Simulation summary

## hexagonal Bi₂Nb₃S₆ (P6₃/mcm, #193)
DFT (r2SCAN) results
interband part of Im ε(ω) at a photon energy of 3 eV: 11
interband part of Im ε(ω) at a photon energy of 5 eV: 11

## FePt4Ag (P4/mmm)
DFT (r2SCAN) results
interband part of Im ε(ω) at a photon energy of 0.5 eV: 54
interband part of Im ε(ω) at a photon energy of 0.75 eV: 41
interband part of Im ε(ω) at a photon energy of 1 eV: 39
interband part of Im ε(ω) at a photon energy of 1.25 eV: 36
interband part of Im ε(ω) at a photon energy of 1.5 eV: 33
interband part of Im ε(ω) at a photon energy of 2 eV: 23

## cubic Zr₇Ta (Fm3̄m, #225)
DFT (r2SCAN) results
interband part of Im ε(ω) at a photon energy of 3 eV: 16
interband part of Im ε(ω) at a photon energy of 5 eV: 7.9

## tetragonal ordered CaMg₀.₈Zn₀.₂ (P4/mmm, #123)
DFT (r2SCAN) results
interband part of Im ε(ω) at a photon energy of 0.5 eV: 20
interband part of Im ε(ω) at a photon energy of 0.75 eV: 6.0
interband part of Im ε(ω) at a photon energy of 1 eV: 5.2
interband part of Im ε(ω) at a photon energy of 1.25 eV: 10
interband part of Im ε(ω) at a photon energy of 1.5 eV: 8.9
interband part of Im ε(ω) at a photon energy of 2 eV: 9.7

## orthorhombic Y₄ZnTe₃ (Cmmm, #65)
r2SCAN+rVV10 results
interband part of Im ε(ω) at a photon energy of 0.5 eV: 45
interband part of Im ε(ω) at a photon energy of 0.75 eV: 29
interband part of Im ε(ω) at a photon energy of 1 eV: 22
interband part of Im ε(ω) at a photon energy of 1.25 eV: 16
interband part of Im ε(ω) at a photon energy of 1.5 eV: 11
interband part of Im ε(ω) at a photon energy of 2 eV: 7.2

## tetragonal Ca₂Ir₃AuGe₄ (P4̄m2, #115)
DFT (r2SCAN) results
interband part of Im ε(ω) at a photon energy of 3 eV: 7.2
interband part of Im ε(ω) at a photon energy of 5 eV: 6.4

## La2PtCu4Ge3 (P-4m2)
DFT (r2SCAN) results
interband part of Im ε(ω) at a photon energy of 3 eV: 10
interband part of Im ε(ω) at a photon energy of 5 eV: 8.0

## orthorhombic Co₅Ni₃ (Cmmm, #65)
DFT (r2SCAN) results
interband part of Im ε(ω) at a photon energy of 3 eV: 16
interband part of Im ε(ω) at a photon energy of 5 eV: 4.0

## tetragonal TbCuAs₂ (P4/nmm, #129)
DFT (r2SCAN) results
interband part of Im ε(ω) at a photon energy of 3 eV: 13
interband part of Im ε(ω) at a photon energy of 5 eV: 7.8

## tetragonal Th₄Si₂AsSe (I4/mmm, #139)
r2SCAN+rVV10 results
interband part of Im ε(ω) at a photon energy of 0.5 eV: 32
interband part of Im ε(ω) at a photon energy of 0.75 eV: 15
interband part of Im ε(ω) at a photon energy of 1 eV: 7.2
interband part of Im ε(ω) at a photon energy of 1.25 eV: 6.6
interband part of Im ε(ω) at a photon energy of 1.5 eV: 7.9
interband part of Im ε(ω) at a photon energy of 2 eV: 11

## rock-salt HoS
DFT (r2SCAN) results
interband part of Im ε(ω) at a photon energy of 3 eV: 1.2
interband part of Im ε(ω) at a photon energy of 5 eV: 2.7

## tetragonal CoNi₂ZnN (P4/mmm, #123)
DFT (r2SCAN) results
interband part of Im ε(ω) at a photon energy of 0.5 eV: 30
interband part of Im ε(ω) at a photon energy of 0.75 eV: 27
interband part of Im ε(ω) at a photon energy of 1 eV: 27
interband part of Im ε(ω) at a photon energy of 1.25 eV: 24
interband part of Im ε(ω) at a photon energy of 1.5 eV: 20
interband part of Im ε(ω) at a photon energy of 2 eV: 12

## tetragonal HfRh₂Ag (P4/mmm, #123)
DFT (r2SCAN) results
interband part of Im ε(ω) at a photon energy of 0.5 eV: 28
interband part of Im ε(ω) at a photon energy of 0.75 eV: 28
interband part of Im ε(ω) at a photon energy of 1 eV: 25
interband part of Im ε(ω) at a photon energy of 1.25 eV: 12
interband part of Im ε(ω) at a photon energy of 1.5 eV: 11
interband part of Im ε(ω) at a photon energy of 2 eV: 24

## tetragonal LaPdGa₂Al (I4̄m2, #119)
DFT (r2SCAN) results
interband part of Im ε(ω) at a photon energy of 3 eV: 12
interband part of Im ε(ω) at a photon energy of 5 eV: 9.8

## tetragonal Y₅MgCu₄ (P4/mmm, #123)
DFT (r2SCAN) results
interband part of Im ε(ω) at a photon energy of 0.5 eV: 69
interband part of Im ε(ω) at a photon energy of 0.75 eV: 47
interband part of Im ε(ω) at a photon energy of 1 eV: 26
interband part of Im ε(ω) at a photon energy of 1.25 eV: 18
interband part of Im ε(ω) at a photon energy of 1.5 eV: 14
interband part of Im ε(ω) at a photon energy of 2 eV: 9.4

## monoclinic Ba₂NiP₂ (C2/m, #12)
r2SCAN+rVV10 results
interband part of Im ε(ω) at a photon energy of 0.5 eV: 19
interband part of Im ε(ω) at a photon energy of 0.75 eV: 11
interband part of Im ε(ω) at a photon energy of 1 eV: 7.3
interband part of Im ε(ω) at a photon energy of 1.25 eV: 12
interband part of Im ε(ω) at a photon energy of 1.5 eV: 13
interband part of Im ε(ω) at a photon energy of 2 eV: 8.3